Computed values

Crystal & Space group & System & Theory & Remark & Result \\
\hline
PtAl2 & Fm-3m & Au migration by the vacancy mechanism, on Al's site, paired with a vacancy of Al & DFT (r2SCAN) & - & Bader charge of Au in the lowest-energy configuration -0.53 e; magnetic moment of the gold atom in the minimum-energy configuration 0 μ_B; relaxation volume Ω_rel of the lowest-energy state -1.1 Å3; nearest gold-platinum separation in the lowest-energy state 2.67 Å; nearest gold-aluminum separation in the lowest-energy state 2.91 Å \\
W & Pm-3n & Au diffusing by the vacancy mechanism, W-site substitutional–vacancy pair, vacancy also on the W site & DFT (r2SCAN) & - & Bader charge on Au at the saddle point -1.05 e; m_Au at the TS 0 μ_B; V_rel (saddle point) -4.0 Å3; nearest gold-tungsten distance at the transition state 2.60 Å \\
Ti3SiC2 & P63/mmc & Au migration by the vacancy mechanism, on Si's site, paired with a vacancy of Si & DFT (r2SCAN) & - & Bader charge of Au in the lowest-energy configuration -1.40 e; magnetic moment of the gold atom in the minimum-energy configuration 0 μ_B; relaxation volume Ω_rel of the lowest-energy state 6.6 Å3; nearest gold-titanium separation in the lowest-energy state 2.75 Å; nearest gold-silicon separation in the lowest-energy state 2.87 Å \\
Mo3Si & Pm-3n & single additional Au atom, kick-out configuration on an Si site & DFT (r2SCAN) & - & net Bader charge of gold -1.32 e; local magnetic moment on Au 0 μ_B; defect relaxation volume 26.1 Å3; minimum Au-Si distance 2.38 Å; minimum Au-Mo distance 2.74 Å \\
interstitial Au in amorphous W50Si20N30 & - & inserted into the largest voids, then relaxed, average over sites & DFT (r2SCAN) & a learned potential made the glass & net Bader charge on Au at the saddle point of the lowest-barrier jump -0.98 e; Bader atomic volume of Au at the saddle point of the lowest-barrier jump 20.9 Å3; magnetic moment of Au at the saddle point of the lowest-barrier hop 0 μ_B; nearest-neighbour distance of Au at the saddle point of the lowest-barrier hop 2.43 Å \\
Mo2C & Pbcn & Au migration by the interstitial mechanism, axes a < c < b & DFT (r2SCAN) & - & Bader charge on Au at the saddle point -0.61 e; m_Au at the TS 0 μ_B; V_rel (saddle point) 20.3 Å3; nearest gold-molybdenum distance at the transition state 2.38 Å; nearest gold-carbon distance at the transition state 2.71 Å \\
Al3Ru2 & I4/mmm & Au_{Ru} center & DFT (r2SCAN) & - & net Bader charge of gold -2.19 e; local magnetic moment on Au 0 μ_B; defect relaxation volume 4.4 Å3; minimum Au-Al distance 2.63 Å; minimum Au-Ru distance 2.94 Å \\